Simulation summary

GGA-PBE gives the (11-20) surface of CuPt-ordered In2AsSb (space group R3m) (8.9 Å film) (remark: doubtful: it includes the strain energy of another functional's geometry) a surface energy per unit area of 0.35 J m⁻². GGA-PBE predicts that the (11-20) surface of WMoN2 (space group P3m1) (4.3 Å film) has a calculated band gap of 0.00 eV.